First-principles data

Within HSE06, a defect pair of F in an interstitial position and S on a lattice site in Ge-I (in its lowest form at each charge) is found to have a relaxation volume (charge +1, Fermi level at the valence band top) of 12.2 Å³, a relaxation volume (charge +1, Fermi level at the conduction band bottom) of 20.4 Å³, a slope of the formation energy with tensile biaxial strain in the (001) plane (charge +1, Fermi level at the valence band top) of -72 meV/%, a slope of the formation energy with tensile strain under uniaxial stress along [110] (charge +1, Fermi level at the valence band top, minimum over orientations) of -50 meV/% and a slope of the formation energy with tensile strain under uniaxial stress along [110] (charge +1, Fermi level at the valence band top, maximum over orientations) of -20 meV/%.
Within rev-vdW-DF2, a 2-atom Mn nanocluster on β-Si3N4(10-10) whose surface holds 4.5 NH2 and 4.5 NH per nm² (lowest form found, unreacted with the surface) (remark: the same calculation in r2SCAN+rVV10 missed its lab check) is found to have a binding energy per atom against isolated adatoms (positive if bound) of 0.42 eV, an energy to detach one atom as an isolated adatom of 0.84 eV and a binding energy per atom against free atoms (positive if bound) of 1.03 eV.
the gas-phase DEA channel Ni(O2CH)2 + e⁻ → Ni(O2CH) + O2CH⁻ was studied in CCSD(T)//ωB97X-D3(BJ) (remark: not checked against measurements; a ground state's spin is unsure), where its thermochemical threshold energy at 0 K equals 0.78 eV.
Within r2SCAN, interstitial Se in zinc-blende ZnSe (F-43m) (charge 0, atom: Zn with 4 Se at 2.42 to 2.49 Å, 2.5 Å from the defect) is found to have a Bader charge of Zn (ground state) of 0.82 e and a change in the Bader charge of Zn (from the perfect crystal) of 0.02 e.